First-principles data

Compound  Space group  Case  Method  Remark  Vacuum work function [eV]
HfZrCoAs (hafnium zirconium cobalt arsenide)  P2₁/m  (100) slab, 9.9 Å film  r²SCAN  -  4.0
Sr-Y-In compound SrY₄In₅  P4/mmm  (110) slab, 5.3 Å film  HISS  -  3.5
PtPdTe₃S  P3m1  isolated sheet, 1 layer  HISS+SOC  doubtful  4.2
Pt-Zn-In compound PtZnIn  -  (110)-cut slab, about 11 Å thick, with Sn for the outermost In  HISS  -  4.5
Y-Ni-Zn compound YNi₂Zn₄  P4₂/mnm  (001) slab, 10.1 Å film  optPBE-vdW  -  4.4
Co-Pt-Pd compound Co₃PtPd₂  C2/m  (100) slab, 16.4 Å film  HSE12s  -  4.3
Ti₄SiC₂As(11-20) surface  P-6m2  4.6 Å film  vdW-DF3-opt1  -  4.0
MnP-type zirconium monotelluride(110) surface  Pnma  5.0 Å film  r²SCAN+D3(BJ)-ATM+SOC  -  3.9
BaAgVTe3  P21/m  (100) surface, 7.8 Å film  WC  -  4.4
Mg7Pd2Ag  P3m1  (11-20) surface, 9.2 Å film  GGA-PBEsol  -  3.6
L12 Fe₃Ni(111) surface  Pm-3m  6.0 Å film  GGA-PBEsol  -  5.1
ordered Hf₀.₅Zr₀.₅STe  -  bismuth atom occupying a tellurium lattice site (BiTe) (next to 2 Hf and 1 Zr) in a sheet, 8.33% Bi  r²SCAN  -  5.1
Cu2Sb2S5  C2/m  sheet, 2 layers  r²SCAN+D3(BJ)-ATM+SOC  -  6.0
Ba₂GaAsP(100) surface  Pmmn  6.4 Å film  r²SCAN  -  3.2
LaPtPdIn  R3m  (11-20) surface, 6.9 Å film  GGA-PBEsol  -  3.7
MoSi2-type Ti₂Pd(101) surface  -  14.7 Å film  mBEEF  -  3.2
Sc-Ti-Ir compound Sc₄TiIr₅  P4/mmm  (110) slab, 8.7 Å film  HSE06  -  4.3
Ta-Mn-Co compound TaMn₂Co₃  Cmmm  (010) slab, 12.3 Å film  r²SCAN  -  4.8
TiAl6  C2/m  (100) surface, 4.7 Å film  HSE06  -  4.0
Zr-Nb-Bi compound Zr₂NbBi  P4/mmm  (110) slab, 15.5 Å film  HSE03  -  4.1
MnAg₃S₄ (manganese silver sulfide)  I-42m  (100) slab, 8.4 Å film  LDA  -  5.5
LaPdGa₂Si (lanthanum palladium gallium silicide)  Imm2  (100) slab, 12.5 Å film  optB88-vdW  -  4.0
MoVC₂ (molybdenum vanadium carbide)  -  (10-10)-cut slab, about 10 Å thick, with Ge for the outermost C  HISS  -  5.3
Zr-Pd-Cu compound ZrPd₂Cu  Pmmn  (100) slab, 9.1 Å film  LDA  -  4.7